First-principles data

With r2SCAN-D4/SMD//B3LYP-D4, we obtain for the reaction of the OH⁻ anion with Si(GeH3)(SiH3)(OH)–GeH3 (model compound for SiGe) that cleaves the Si–Ge linkage in water (plus 3 explicit H2O, etchant conc. 1 M, proceeding directly with no adduct on a path other than the lowest found) (remark: this method missed its lab check; ωB97M-V's barriers for Ge and SiGe are far above those from measured etch rates) a free energy of activation ΔG_act (25 °C, max. rise from reactants or any prior minimum) of 61.2 kJ/mol.

Calculations on Ge-Ge bond cleavage by F⁻ in the germanium cluster model Ge(GeH3)(OH)2-GeH3 in water (plus 4 explicit H2O, etchant conc. 1 M, proceeding directly with no adduct on a path other than the lowest found) with ωB97M-V/SMD//B3LYP-D4 (remark: this method missed its lab check; ωB97M-V's barriers for Ge and SiGe are far above those from measured etch rates) yield a free energy of activation ΔG_act (25 °C, max. rise from reactants or any prior minimum) of 110.2 kJ/mol.

Calculations on Si–Ge bond cleavage in SiH2(GeH3)-GeH3 (a cluster model of SiGe) by aqueous F⁻ in the presence of NH4⁺ (with 3 extra water molecules treated explicitly, 1 mol L⁻¹ preassembled etchant, via an associative pathway) with LC-ωPBE-D3(BJ)/SMD//B3LYP-D4 (remark: this method missed its lab check; ωB97M-V's barriers for Ge and SiGe are far above those from measured etch rates) yield a free energy of activation ΔG_act (25 °C, max. rise from reactants or any prior minimum) of 101.7 kJ/mol and a log10 of the Eyring rate constant per bond (s⁻¹) at 25 °C and 1 M preassociated etchant of -5.0.

With ωB97M-V/SMD//B3LYP-D4, we obtain for the aqueous cleavage of the Si-B bond of Si(OH)3-BH3⁻ (a cluster model of boron-doped silicon) by F⁻ (3 further explicit waters, etchant at 1 mol/L, a second alternative to the lowest path found, dissociative path) (remark: this method missed its lab check; continuum solvation is poor at so high a charge) a free energy of activation ΔG_act (25 °C, max. rise from reactants or any prior minimum) of 155.5 kJ/mol.